First-principles data

Crystal, System, Theory, Remark, Result
gas-phase oxidative addition Ir(C2H4)Cp + HI → IrH(C2H4)CpI, -, collision theory for hard spheres 5 Å across, "not checked against measurements; no saddle was found, and the real rate may be far lower; may be far slower at low pressure", upper-bound log₁₀[k∞(100 °C)/(cm³ molec⁻¹ s⁻¹)] -9.6; upper-bound log₁₀[k∞(200 °C)/(cm³ molec⁻¹ s⁻¹)] -9.6; upper-bound log₁₀[k∞(300 °C)/(cm³ molec⁻¹ s⁻¹)] -9.5; upper-bound log₁₀[k∞(400 °C)/(cm³ molec⁻¹ s⁻¹)] -9.5
metathesis reaction HfF4 + AlCl3 → HfClF3 + AlCl2F in the gas phase, -, collision-limit rate theory on ωB97M-V//ωB97X-D3(BJ), "not checked against measurements; no saddle was found, and the real rate may be far lower; the pair may be trapped as a complex", upper-bound log₁₀[k∞(100 °C)/(cm³ molec⁻¹ s⁻¹)] -9.6; upper-bound log₁₀[k∞(200 °C)/(cm³ molec⁻¹ s⁻¹)] -9.6; upper-bound log₁₀[k∞(300 °C)/(cm³ molec⁻¹ s⁻¹)] -9.6; upper-bound log₁₀[k∞(400 °C)/(cm³ molec⁻¹ s⁻¹)] -9.5
gas-phase conversion of RhCl(PF3)2 to Rh(CH3O)(PF3)2 via protonolysis by CH3OH with release of HCl, -, collision-limit rate theory on r²SCAN-D4//ωB97X-D3(BJ), "the same calculation in ωB97M-V missed its lab check on rates; no saddle was found, and the real rate may be far lower", upper-bound log₁₀[k∞(100 °C)/(cm³ molec⁻¹ s⁻¹)] -18.3; upper-bound log₁₀[k∞(200 °C)/(cm³ molec⁻¹ s⁻¹)] -16.7; upper-bound log₁₀[k∞(300 °C)/(cm³ molec⁻¹ s⁻¹)] -15.7; upper-bound log₁₀[k∞(400 °C)/(cm³ molec⁻¹ s⁻¹)] -14.9
the gas-phase ligand exchange MoO2Cl2 + BH3 → MoH(O)2Cl + BH2Cl, -, collision-limit rate theory on r²SCAN-D4//ωB97X-D3(BJ), "not checked against measurements; no saddle was found, and the real rate may be far lower; a second search found a slower path, over a saddle", upper-bound log₁₀[k∞(100 °C)/(cm³ molec⁻¹ s⁻¹)] -13.4; upper-bound log₁₀[k∞(200 °C)/(cm³ molec⁻¹ s⁻¹)] -12.3; upper-bound log₁₀[k∞(300 °C)/(cm³ molec⁻¹ s⁻¹)] -11.5; upper-bound log₁₀[k∞(400 °C)/(cm³ molec⁻¹ s⁻¹)] -11.0
metathesis reaction Ni(CH2CHCH2)2 + BH3 → NiH(CH2CHCH2) + BH2CH2CHCH2 in the gas phase, -, collision-limit rate theory on ωB97M-V//ωB97X-D3(BJ), "not checked against measurements; no saddle was found, and the real rate may be far lower", upper-bound log₁₀[k∞(100 °C)/(cm³ molec⁻¹ s⁻¹)] -22.5; upper-bound log₁₀[k∞(200 °C)/(cm³ molec⁻¹ s⁻¹)] -19.1; upper-bound log₁₀[k∞(300 °C)/(cm³ molec⁻¹ s⁻¹)] -16.9; upper-bound log₁₀[k∞(400 °C)/(cm³ molec⁻¹ s⁻¹)] -15.4
metathesis reaction MoCl4 + Al(CH3)3 → Mo(CH3)Cl3 + Al(CH3)2Cl in the gas phase, -, collision theory for hard spheres 5 Å across, "not checked against measurements; no saddle was found, and the real rate may be far lower; one step's saddle wasn't found in DFT", upper-bound log₁₀[k∞(100 °C)/(cm³ molec⁻¹ s⁻¹)] -9.5; upper-bound log₁₀[k∞(200 °C)/(cm³ molec⁻¹ s⁻¹)] -9.5; upper-bound log₁₀[k∞(300 °C)/(cm³ molec⁻¹ s⁻¹)] -9.4; upper-bound log₁₀[k∞(400 °C)/(cm³ molec⁻¹ s⁻¹)] -9.4
metathesis reaction Nb(CH3)3Cl2 + AlH3 → NbH(CH3)3Cl + AlH2Cl in the gas phase, -, collision-limit rate theory on ωB97M-V//ωB97X-D3(BJ), "not checked against measurements; no saddle was found, and the real rate may be far lower", upper-bound log₁₀[k∞(100 °C)/(cm³ molec⁻¹ s⁻¹)] -9.4; upper-bound log₁₀[k∞(200 °C)/(cm³ molec⁻¹ s⁻¹)] -9.3; upper-bound log₁₀[k∞(300 °C)/(cm³ molec⁻¹ s⁻¹)] -9.3; upper-bound log₁₀[k∞(400 °C)/(cm³ molec⁻¹ s⁻¹)] -9.2
gas-phase oxidative addition Rh(C2H4)Cp + HI → RhH(C2H4)CpI, -, collision theory for hard spheres 5 Å across, "not checked against measurements; no saddle was found, and the real rate may be far lower; may be far slower at low pressure", upper-bound log₁₀[k∞(100 °C)/(cm³ molec⁻¹ s⁻¹)] -9.6; upper-bound log₁₀[k∞(200 °C)/(cm³ molec⁻¹ s⁻¹)] -9.5; upper-bound log₁₀[k∞(300 °C)/(cm³ molec⁻¹ s⁻¹)] -9.5; upper-bound log₁₀[k∞(400 °C)/(cm³ molec⁻¹ s⁻¹)] -9.5
metathesis reaction NbBr5 + AlCl3 → NbBr4Cl + AlBrCl2 in the gas phase, -, collision-limit rate theory on ωB97M-V//ωB97X-D3(BJ), "not checked against measurements; no saddle was found, and the real rate may be far lower", upper-bound log₁₀[k∞(100 °C)/(cm³ molec⁻¹ s⁻¹)] -9.7; upper-bound log₁₀[k∞(200 °C)/(cm³ molec⁻¹ s⁻¹)] -9.7; upper-bound log₁₀[k∞(300 °C)/(cm³ molec⁻¹ s⁻¹)] -9.6; upper-bound log₁₀[k∞(400 °C)/(cm³ molec⁻¹ s⁻¹)] -9.6
metathesis reaction Ni(CH2CHCH2)2 + Al(CH3)3 → Ni(CH2CHCH2)(CH3) + Al(CH2CHCH2)(CH3)2 in the gas phase, -, collision-limit rate theory on PBE0-D3(BJ)//ωB97X-D3(BJ), "not checked against measurements; no saddle was found, and the real rate may be far lower; one step's saddle wasn't found in DFT", upper-bound log₁₀[k∞(100 °C)/(cm³ molec⁻¹ s⁻¹)] -27.0; upper-bound log₁₀[k∞(200 °C)/(cm³ molec⁻¹ s⁻¹)] -22.8; upper-bound log₁₀[k∞(300 °C)/(cm³ molec⁻¹ s⁻¹)] -20.1; upper-bound log₁₀[k∞(400 °C)/(cm³ molec⁻¹ s⁻¹)] -18.1
the gas-phase ligand exchange Ta(CH3)3Cl2 + AlH3 → TaH(CH3)3Cl + AlH2Cl, -, collision-limit rate theory on PW6B95-D3(BJ)//ωB97X-D3(BJ), "not checked against measurements; no saddle was found, and the real rate may be far lower", upper-bound log₁₀[k∞(100 °C)/(cm³ molec⁻¹ s⁻¹)] -11.2; upper-bound log₁₀[k∞(200 °C)/(cm³ molec⁻¹ s⁻¹)] -10.5; upper-bound log₁₀[k∞(300 °C)/(cm³ molec⁻¹ s⁻¹)] -10.0; upper-bound log₁₀[k∞(400 °C)/(cm³ molec⁻¹ s⁻¹)] -9.7
abstraction reaction SiH3N(CH3)2 + OH → SiH3N(CH2)(CH3) + H2O in the gas phase, -, collision theory for hard spheres 5 Å across, "not checked against measurements; no saddle was found, and the real rate may be far lower", upper-bound log₁₀[k∞(100 °C)/(cm³ molec⁻¹ s⁻¹)] -9.2; upper-bound log₁₀[k∞(200 °C)/(cm³ molec⁻¹ s⁻¹)] -9.2; upper-bound log₁₀[k∞(300 °C)/(cm³ molec⁻¹ s⁻¹)] -9.1; upper-bound log₁₀[k∞(400 °C)/(cm³ molec⁻¹ s⁻¹)] -9.1
gas-phase conversion of Al(CH3)2Cl to Al(CH3)2(OOH) via protonolysis by H2O2 with release of HCl, -, collision-limit rate theory on CCSD(T)//ωB97X-D3(BJ), "the same calculation in ωB97M-V missed its lab check on rates; no saddle was found, and the real rate may be far lower", upper-bound log₁₀[k∞(100 °C)/(cm³ molec⁻¹ s⁻¹)] -12.3; upper-bound log₁₀[k∞(200 °C)/(cm³ molec⁻¹ s⁻¹)] -11.8; upper-bound log₁₀[k∞(300 °C)/(cm³ molec⁻¹ s⁻¹)] -11.5; upper-bound log₁₀[k∞(400 °C)/(cm³ molec⁻¹ s⁻¹)] -11.3
metathesis reaction TiI4 + AlCl3 → TiClI3 + AlCl2I in the gas phase, -, collision-limit rate theory on CCSD(T)//ωB97X-D3(BJ), "not checked against measurements; no saddle was found, and the real rate may be far lower", upper-bound log₁₀[k∞(100 °C)/(cm³ molec⁻¹ s⁻¹)] -9.9; upper-bound log₁₀[k∞(200 °C)/(cm³ molec⁻¹ s⁻¹)] -9.8; upper-bound log₁₀[k∞(300 °C)/(cm³ molec⁻¹ s⁻¹)] -9.7; upper-bound log₁₀[k∞(400 °C)/(cm³ molec⁻¹ s⁻¹)] -9.6
gas-phase reaction MoOCl4 + Si(O)(OSiH3)2 → MoO(OSiCl(OSiH3)2)Cl3, "second reactant: a molecular model of a silanone, which is an Si=O; surface modeled: silica", collision theory for hard spheres 5 Å across, "not checked against measurements; no saddle was found, and the real rate may be far lower", upper-bound log₁₀[k∞(100 °C)/(cm³ molec⁻¹ s⁻¹)] -9.6; upper-bound log₁₀[k∞(200 °C)/(cm³ molec⁻¹ s⁻¹)] -9.6; upper-bound log₁₀[k∞(300 °C)/(cm³ molec⁻¹ s⁻¹)] -9.5; upper-bound log₁₀[k∞(400 °C)/(cm³ molec⁻¹ s⁻¹)] -9.5
the gas-phase insertion ZnCl2 + SiCl2 → Zn(SiCl3)Cl, -, collision theory for hard spheres 5 Å across, "not checked against measurements; no saddle was found, and the real rate may be far lower; may be far slower at low pressure", upper-bound log₁₀[k∞(100 °C)/(cm³ molec⁻¹ s⁻¹)] -9.5; upper-bound log₁₀[k∞(200 °C)/(cm³ molec⁻¹ s⁻¹)] -9.5; upper-bound log₁₀[k∞(300 °C)/(cm³ molec⁻¹ s⁻¹)] -9.4; upper-bound log₁₀[k∞(400 °C)/(cm³ molec⁻¹ s⁻¹)] -9.4
the gas-phase ligand exchange ScBr3 + Al(CH3)2Cl → ScBr2Cl + Al(CH3)2Br, -, collision-limit rate theory on ωB97M-V//ωB97X-D3(BJ), "not checked against measurements; no saddle was found, and the real rate may be far lower; the pair may be trapped as a complex", upper-bound log₁₀[k∞(100 °C)/(cm³ molec⁻¹ s⁻¹)] -9.7; upper-bound log₁₀[k∞(200 °C)/(cm³ molec⁻¹ s⁻¹)] -9.7; upper-bound log₁₀[k∞(300 °C)/(cm³ molec⁻¹ s⁻¹)] -9.6; upper-bound log₁₀[k∞(400 °C)/(cm³ molec⁻¹ s⁻¹)] -9.6
metathesis reaction ScBr3 + BH3 → ScHBr2 + BH2Br in the gas phase, -, collision-limit rate theory on r²SCAN-D4//ωB97X-D3(BJ), "not checked against measurements; no saddle was found, and the real rate may be far lower; the pair may be trapped as a complex", upper-bound log₁₀[k∞(100 °C)/(cm³ molec⁻¹ s⁻¹)] -27.1; upper-bound log₁₀[k∞(200 °C)/(cm³ molec⁻¹ s⁻¹)] -22.9; upper-bound log₁₀[k∞(300 °C)/(cm³ molec⁻¹ s⁻¹)] -20.2; upper-bound log₁₀[k∞(400 °C)/(cm³ molec⁻¹ s⁻¹)] -18.3
the gas-phase protolysis PtCl2(CO)2 + HN(CH3)2 → Pt(N(CH3)2)Cl(CO)2 + HCl, -, collision-limit rate theory on CCSD(T)//ωB97X-D3(BJ), "the same calculation in ωB97M-V missed its lab check on rates; no saddle was found, and the real rate may be far lower", upper-bound log₁₀[k∞(100 °C)/(cm³ molec⁻¹ s⁻¹)] -20.8; upper-bound log₁₀[k∞(200 °C)/(cm³ molec⁻¹ s⁻¹)] -18.7; upper-bound log₁₀[k∞(300 °C)/(cm³ molec⁻¹ s⁻¹)] -17.2; upper-bound log₁₀[k∞(400 °C)/(cm³ molec⁻¹ s⁻¹)] -16.2
gas-phase ligand exchange Ni(CH2CHCH2)Cp + AlCl3 → NiCpCl + Al(CH2CHCH2)Cl2, -, collision-limit rate theory on PW6B95-D3(BJ)//ωB97X-D3(BJ), "not checked against measurements; no saddle was found, and the real rate may be far lower; needs a change of spin, so may be far slower", log10 of the upper limit to the high-pressure rate constant (cm³ molecule⁻¹ s⁻¹) for the triplet pathway at 100 °C -15.6; log10 of the upper limit to the high-pressure rate constant (cm³ molecule⁻¹ s⁻¹) for the triplet pathway at 200 °C -14.0; log10 of the upper limit to the high-pressure rate constant (cm³ molecule⁻¹ s⁻¹) for the triplet pathway at 300 °C -12.9; log10 of the upper limit to the high-pressure rate constant (cm³ molecule⁻¹ s⁻¹) for the triplet pathway at 400 °C -12.2
the gas-phase ligand exchange ZnCl2 + SiH3N(CH3)2 → Zn(N(CH3)2)Cl + SiH3Cl, -, collision-limit rate theory on PBE0-D3(BJ)//ωB97X-D3(BJ), "not checked against measurements; no saddle was found, and the real rate may be far lower", upper-bound log₁₀[k∞(100 °C)/(cm³ molec⁻¹ s⁻¹)] -19.3; upper-bound log₁₀[k∞(200 °C)/(cm³ molec⁻¹ s⁻¹)] -17.1; upper-bound log₁₀[k∞(300 °C)/(cm³ molec⁻¹ s⁻¹)] -15.7; upper-bound log₁₀[k∞(400 °C)/(cm³ molec⁻¹ s⁻¹)] -14.7
metathesis reaction In(CH3)3 + AlH(CH3)2 → InH(CH3)2 + Al(CH3)3 in the gas phase, -, collision theory for hard spheres 5 Å across, "not checked against measurements; no saddle was found, and the real rate may be far lower; one step's saddle wasn't found in DFT", upper-bound log₁₀[k∞(100 °C)/(cm³ molec⁻¹ s⁻¹)] -9.5; upper-bound log₁₀[k∞(200 °C)/(cm³ molec⁻¹ s⁻¹)] -9.4; upper-bound log₁₀[k∞(300 °C)/(cm³ molec⁻¹ s⁻¹)] -9.4; upper-bound log₁₀[k∞(400 °C)/(cm³ molec⁻¹ s⁻¹)] -9.4
metathesis reaction HfI4 + BH3 → HfHI3 + BH2I in the gas phase, -, collision-limit rate theory on r²SCAN-D4//ωB97X-D3(BJ), "not checked against measurements; no saddle was found, and the real rate may be far lower", upper-bound log₁₀[k∞(100 °C)/(cm³ molec⁻¹ s⁻¹)] -23.6; upper-bound log₁₀[k∞(200 °C)/(cm³ molec⁻¹ s⁻¹)] -20.1; upper-bound log₁₀[k∞(300 °C)/(cm³ molec⁻¹ s⁻¹)] -17.8; upper-bound log₁₀[k∞(400 °C)/(cm³ molec⁻¹ s⁻¹)] -16.1
metathesis reaction ScCl3 + AlH3 → ScHCl2 + AlH2Cl in the gas phase, -, collision-limit rate theory on CCSD(T)//ωB97X-D3(BJ), "not checked against measurements; no saddle was found, and the real rate may be far lower; the pair may be trapped as a complex", upper-bound log₁₀[k∞(100 °C)/(cm³ molec⁻¹ s⁻¹)] -16.5; upper-bound log₁₀[k∞(200 °C)/(cm³ molec⁻¹ s⁻¹)] -14.6; upper-bound log₁₀[k∞(300 °C)/(cm³ molec⁻¹ s⁻¹)] -13.4; upper-bound log₁₀[k∞(400 °C)/(cm³ molec⁻¹ s⁻¹)] -12.5